Task: estimate the PBEsol on HSE06 geometries result for an As–Cl defect pair (As_Si–Cl_C) in 4H-silicon carbide (4H polytype, charge +1, spin 1/2, on the hexagonal site of C and the hexagonal site of Si, about Cs symmetry, nucleus: C with 4 Si at 1.88 to 1.89 Å, 4.4 Å from the atom with the most spin).
Answer: isotropic ¹³C hyperfine coupling a 21.0 MHz, axial ¹³C hyperfine coupling b (A∥ = a + 2b) 1.23 MHz and net spin on the atom (in its Voronoi cell) 0.013 electrons

Task: estimate the PBEsol on HSE06 geometries result for Be on C's site next to a vacancy of C in C in Fd-3m (charge -3, spin 1/2, about Cs symmetry, nucleus: C with 3 C at 1.51 to 1.53 Å and 1 Be at 1.78 Å, 2.96 Å from the atom with the most spin, mean of 2 alike) (remark: not a gapped ground state in this method).
Answer: isotropic ¹³C hyperfine coupling a 39.4 MHz, axial ¹³C hyperfine coupling b (A∥ = a + 2b) 7.57 MHz and net spin on the atom (in its Voronoi cell) 0.066 electrons